Computed values

| Formula | System | Functional | Remark | Result |
|---|---|---|---|---|
| RuAl(110) (clean surface) | O atom (bonded to Ru, and to Al and 2 Ru of the surface; one of 4 alike) of intact adsorbed RuO4, areal coverage of 1.00 per square nanometer | RPBE ΔSCF on r²SCAN+rVV10 geometries | not checked against measurements; partly dissociated, with a bond stretched by over 18%; at best metastable, as a reacted form is lower | O 1s core-electron binding energy shift (ΔCEBE) relative to O bound to Ru in an isolated RuO$_4$ molecule once the adsorbate-free substrate's work function is added -4.36 eV |
| SiO$_2$ on (110) silicon | O atom (bonded to 2 Si at 1.63 to 1.67 Å with an angle of 127°; 3.3 Å from the defect's centre; 0.9 Å into the amorphous SiO2 from the interface) at a Si dangling bond (backed by three Si, a centre of the Pb family) (charge 0; spin moment 1 μB; 0.9 Å into the Si from the interface) in a stack | HSE06 ΔSCF | atoms' shifts narrowly missed their lab check; one small model of the interface; the mean of any spin-split line | O 1s binding energy shift with respect to the same atom without the defect 0.00 eV |
| amorphous Al$_2$O$_3$ film between (110)-oriented molybdenum electrodes | O atom (bonded to 2 Al at 1.70 to 1.80 Å and 1 Mo at 2.37 Å; 2.4 Å into the amorphous Al2O3 from the electrode's outer plane) in a stack | LAK ΔSCF on r²SCAN geometries | atoms' shifts narrowly missed their lab check; one small model of the interface; the stack has a lower, rebuilt form; the shift's zero is unsure by a few tenths of an eV | O 1s core-electron binding energy shift (ΔCEBE), zeroed at the mean for amorphous Al$_2$O$_3$ lying 3 to 5.5 Å from the metal -0.80 eV |
| a-InGaZnO$_4$ (cooling rate 270 K/ps) | O atom (neighbours Ga at 1.89 Å (which has 4 O), Ga at 1.91 Å (4 O), Ga at 1.98 Å (4 O); 1.68 Å from the defect) at an O vacancy (charge +2; the missing O was bonded to 1 In and 2 Ga; nearest metals Ga at 1.6 Å, Ga at 2.1 Å, In at 2.3 Å, In at 3.3 Å and Zn at 3.6 Å) | r²SCAN ΔSCF | not checked against measurements; a learned potential made the glass; includes a lasting rearrangement of the glass; without the cell's charged background, about 0.2 eV higher per unit of positive charge | O 1s binding energy relative to the average for oxygen in the defect-free film 1.12 eV |
| dried amorphous SiO2, with strained, exposed Si and 1.4 free OH per nm² | O atom (in C7H6O; bonded to C, and to Si of the surface) of reacted benzaldehyde (inserted into a surface Si-O bond), coverage 0.69 per nm² | HSE06 ΔSCF on r²SCAN+rVV10 geometries | not checked against measurements; one small patch, and a learned potential made the glass; the surface is metastable, as it has a lower form; other products may be lower | core-level O 1s binding-energy shift (relative to O bonded to C in gaseous benzaldehyde) 0.59 eV |
| amorphous Al2O3 on amorphous In3GaZn2O8 | O atom (bonded to 2 Al at 1.69 to 1.70 Å with an angle of 136°; 3.7 Å from the defect's centre; 1.9 Å into the amorphous Al2O3 from the interface) at an O vacancy (charge +2; 4.2 Å into the amorphous Al2O3 from the interface) in a stack | PBEsol ΔSCF on HSE06 geometries | atoms' shifts narrowly missed their lab check; one small model of the interface; includes a wider rearrangement of the stack; includes this model's interface dipole | O 1s chemical shift from the average binding energy in the bulk-like region of the amorphous In$_3$GaZn$_2$O$_8$ in the absence of the defect -0.07 eV; O 1s ΔBE (initial-state part, ref. mean BE inside a-In$_3$GaZn$_2$O$_8$ without the defect) -1.30 eV; O 1s final-state shift, referenced to the mean peak position in the interior of the pristine amorphous In$_3$GaZn$_2$O$_8$ 1.23 eV |
| Al$_2$O$_3$/In-terminated InAs(001) | O atom (bonded to 4 Al at 1.78 to 2.28 Å; 3.1 Å into the amorphous Al2O3 from the interface) in a stack | PBEsol ΔSCF on HSE06 geometries | atoms' shifts narrowly missed their lab check; one small model of the interface | O 1s core-level shift with respect to the mean binding energy in the a-Al$_2$O$_3$ interior -0.50 eV; ΔE$_B$(O 1s, initial state) relative to the amorphous Al$_2$O$_3$ interior mean -0.31 eV; O 1s binding-energy shift due to final-state effects (reference: average line inside the amorphous Al$_2$O$_3$ film) -0.19 eV |
| a-SiO$_2$ on a-InGaZnO$_4$ (model 2) | O atom (bonded to 1 H at 1.00 Å, 1 Zn at 1.87 Å and 1 In at 2.03 Å; bonded to the added H; 5.1 Å into the amorphous InGaZnO4 from the interface) at W on Ga's site with added H (charge +4; 5.9 Å into the amorphous InGaZnO4 from the interface) in a stack | r²SCAN ΔSCF on HSE06 geometries | atoms' shifts narrowly missed their lab check; one small model of the interface; includes a wider rearrangement of the stack | O 1s binding energy shift with respect to the same atom without the defect 2.05 eV |
| amorphous 3:1:1 indium-gallium-zinc oxide | O atom (neighbours Ga at 1.81 Å (which has 4 O), In at 2.08 Å (6 O), In at 2.17 Å (5 O)), pristine structure from quench run 4 | r²SCAN ΔSCF | not checked against measurements; a learned potential made the glass | O 1s binding energy relative to the average for oxygen in the defect-free film -0.12 eV |
| m-HfO$_2$ | (Al$_\text{Hf}$–H$_\text{i}$) defect complex, charge 0, atom: O with 3 Hf at 2.05 to 2.11 Å, 2.9 Å from the defect | r²SCAN ΔSCF | such values missed their lab check | O 1s binding energy shift with respect to the corresponding site in the pristine bulk -0.64 eV; O 1s XPS chemical shift vs. the mean of all oxygen sites in the defect-free crystal -0.39 eV; initial-state contribution to the O 1s core-level shift relative to the same site in the perfect crystal -0.67 eV; core-hole screening component of the oxygen 1s XPS chemical shift vs. the same crystallographic site in the defect-free crystal 0.03 eV |
| amorphous Al$_2$O$_3$ capped with amorphous HfO$_2$ | O atom (bonded to 1 Al at 1.74 Å and 2 Hf at 1.99 to 2.76 Å; 3.2 Å from the defect's centre; 1.3 Å into the amorphous Al2O3 from the interface) at an O vacancy (charge -2; 0.5 Å into the amorphous Al2O3 from the interface) in a stack | PBEsol ΔSCF on HSE06 geometries | atoms' shifts narrowly missed their lab check; one small model of the interface | O 1s binding energy shift with respect to the same atom without the defect -0.59 eV; initial-state part of the defect-induced O 1s BE shift (same atom, with vs. without the defect) -0.53 eV; final-state (screening) contribution to the O 1s binding energy shift relative to the same atom in the defect-free structure -0.06 eV |
| amorphous 4:1:1 indium-gallium-zinc oxide | O atom (of a hydroxyl; neighbours In at 2.13 Å (which has 5 O), In at 2.25 Å (6 O), In at 2.53 Å (6 O); H at 0.978 Å; 0.98 Å from the defect) at interstitial H (charge +1; as a hydroxyl; nearest metals In at 2.4 Å, In at 2.6 Å, In at 2.7 Å, Zn at 2.7 Å and In at 3.1 Å) | LAK ΔSCF on r²SCAN geometries | a learned potential made the glass; without the cell's charged background, about 0.2 eV higher per unit of positive charge | O 1s binding energy relative to the average for oxygen in the defect-free film 1.79 eV |
| amorphous In-Ga-Zn oxide (In:Ga:Zn = 2:1:2) | O atom (of a hydroxyl; neighbours Zn at 2.11 Å (which has 4 O), In at 2.28 Å (5 O), In at 2.46 Å (5 O); H at 0.985 Å; 0.99 Å from the defect) at an O vacancy holding two H (charge +2; as one H on metal and a hydroxyl; the missing O was bonded to 1 In, 1 Ga and 2 Zn; nearest metals Zn at 1.8 Å, Zn at 2.0 Å, Ga at 2.2 Å, In at 2.9 Å and Zn at 3.3 Å) | LAK ΔSCF on r²SCAN geometries | a learned potential made the glass; without the cell's charged background, about 0.2 eV higher per unit of positive charge | O 1s binding energy relative to the average for oxygen in the defect-free film 1.35 eV |
| monoclinic HfO2(001) on amorphous SiO2 | O atom (bonded to 1 Si at 1.71 Å and 2 Hf at 2.07 to 2.16 Å; 3.0 Å from the defect's centre; 0.2 Å into the monoclinic HfO2 from the interface) at interstitial H (charge +1; 2.2 Å into the amorphous SiO2 from the interface) in a stack | HSE06 ΔSCF | atoms' shifts narrowly missed their lab check; one small model of the interface; includes a wider rearrangement of the stack | O 1s CLS vs. the average BE in the defect-free m-HfO$_2$ interior 1.24 eV |
| amorphous In-Zn-O with In:Zn = 1:2 | O atom (neighbours In at 2.06 Å (which has 5 O), In at 2.08 Å (4 O), In at 2.09 Å (5 O)), pristine structure from quench run 2 | LAK ΔSCF on r²SCAN geometries | not checked against measurements; a learned potential made the glass | O 1s binding energy relative to the average for oxygen in the defect-free film 0.23 eV |
| Ru(0001), with a quarter layer of O in hcp hollows (2×2) | O atom (bonded to N) of intact adsorbed NO, coverage 0.99 per nm² | RPBE ΔSCF on r²SCAN+rVV10 geometries | not checked against measurements | O 1s CLS relative to O coordinated to 2 H in an isolated H$_2$O molecule, with the pre-adsorption surface work function added -2.66 eV |
| Hf$_{0.5}$Zr$_{0.5}$O$_2$-on-SiO$_2$ dielectric stack on the (001) surface of silicon | O atom (bonded to 2 Si at 1.65 to 1.66 Å with an angle of 139°; 2.6 Å from the defect's centre; 2.9 Å into the amorphous SiO2 from the Si/SiO2 interface at the channel's upper face) at an O vacancy (charge 0; 2.2 Å into the amorphous SiO2 from the Si/SiO2 interface at the channel's upper face) in a stack | r²SCAN ΔSCF on HSE06 geometries | atoms' shifts narrowly missed their lab check; one small model of the interface | O 1s binding energy shift with respect to the same atom without the defect -0.39 eV |
| amorphous In-Ga oxide (In:Ga = 3:1) | O atom (neighbours In at 2.18 Å (which has 5 O), In at 2.20 Å (6 O), In at 2.22 Å (5 O), In at 2.40 Å (6 O); 2.4 Å from the defect) at an O vacancy holding one H (charge +1; as H on metal; the missing O was bonded to 4 In; nearest metals In at 2.0 Å, In at 2.4 Å, In at 2.5 Å, In at 2.6 Å and In at 3.2 Å) | r²SCAN ΔSCF | not checked against measurements; a learned potential made the glass; without the cell's charged background, about 0.2 eV higher per unit of positive charge | O 1s binding energy relative to the average for oxygen in the defect-free film -0.12 eV |
| Al$_2$O$_3$ on the cation-terminated (001) face of In$_{0.5}$Ga$_{0.5}$As | O atom (bonded to 2 Al at 1.78 to 1.90 Å and 1 In at 2.05 Å; 4.7 Å from the defect's centre; 1.4 Å into the amorphous Al2O3 from the interface) at an O vacancy (charge 0; 4.5 Å into the amorphous Al2O3 from the interface) in a stack | HSE06 ΔSCF | atoms' shifts narrowly missed their lab check; one small model of the interface; the alloy is an ordered stand-in | O 1s chemical shift from the average binding energy in the bulk-like region of the amorphous Al$_2$O$_3$ in the absence of the defect -0.58 eV |
| amorphous In-Ga-Zn oxide (In:Ga:Zn = 2:1:1) | O atom (of a hydroxyl; neighbours Ga at 1.87 Å (which has 4 O), In at 2.15 Å (4 O); H at 1.007 Å; 1.01 Å from the defect) at an O vacancy holding two H (charge +2; as one H on metal and a hydroxyl; the missing O was bonded to 1 In, 1 Ga and 2 Zn; nearest metals In at 1.8 Å, Zn at 2.0 Å, Zn at 2.2 Å, Ga at 2.4 Å and Zn at 3.6 Å) | HSE06 ΔSCF on r²SCAN geometries | a learned potential made the glass; without the cell's charged background, about 0.2 eV higher per unit of positive charge | O 1s binding energy relative to the average for oxygen in the defect-free film 2.09 eV |
| La-doped HfO2/SiO2 on Si(001) | O atom (bonded to 2 Si at 1.61 to 1.69 Å with an angle of 134°; 3.5 Å from the defect's centre; 0.9 Å into the amorphous SiO2 from the Si/SiO2 interface at the channel's lower face) at a Si dangling bond (backed by three Si) (charge -1; 0.4 Å into the Si from the Si/SiO2 interface at the channel's lower face) in a stack | HSE06 ΔSCF | atoms' shifts narrowly missed their lab check; one small model of the interface | O 1s binding energy shift with respect to the same atom without the defect -0.51 eV |
| amorphous HfO$_2$ film between (111)-oriented platinum electrodes | O atom (bonded to 4 Hf at 2.12 to 2.25 Å; 5.2 Å into the amorphous HfO2 from the electrode's outer plane) in a stack | PBEsol ΔSCF on r²SCAN geometries | atoms' shifts narrowly missed their lab check; one small model of the interface; the stack has a lower, rebuilt form; the shift's zero is unsure by a few tenths of an eV | O 1s core-electron binding energy shift (ΔCEBE), zeroed at the mean for amorphous HfO$_2$ lying 3 to 5.5 Å from the metal -0.25 eV; initial-state O 1s binding-energy shift, referenced to the average in the a-HfO$_2$ at 3–5.5 Å from the metal -0.25 eV; final-state part of the O 1s CLS (vs. a-HfO$_2$ mean, 3–5.5 Å from the metal) 0.00 eV |
| pristine copper (111) substrate | O atom (bonded to N) of intact adsorbed NO, areal coverage of 1.14 per square nanometer | r²SCAN ΔSCF on r²SCAN+rVV10 geometries | not checked against measurements | O 1s CLS relative to O coordinated to 2 H in an isolated H$_2$O molecule, with the pre-adsorption surface work function added -4.54 eV; initial-state O 1s binding energy shift (vs. O bound to 2 H in gaseous H$_2$O, work function of the adsorbate-free surface added) 2.21 eV; core-hole screening part of ΔE$_B$(O 1s) relative to O coordinated by 2 H in H$_2$O(g), with the adsorbate-free work function Φ added -6.75 eV |
| amorphous 1:2:1 indium-gallium-zinc oxide | O atom (neighbours Ga at 1.88 Å (which has 4 O), Ga at 1.93 Å (4 O), In at 2.11 Å (6 O), In at 2.51 Å (6 O); 2.37 Å from the defect) at an O vacancy holding one H (charge -1; as H on metal; the missing O was bonded to 1 In and 2 Ga; nearest metals In at 1.6 Å, Ga at 1.7 Å, Ga at 2.0 Å, Zn at 3.4 Å and In at 3.8 Å) | LAK ΔSCF on r²SCAN geometries | not checked against measurements; a learned potential made the glass; metals trap two of the electrons, and in HSE06 such forms are almost never as stable as charge +1; without the cell's charged background, about 0.2 eV higher per unit of positive charge | O 1s binding energy relative to the average for oxygen in the defect-free film -0.47 eV |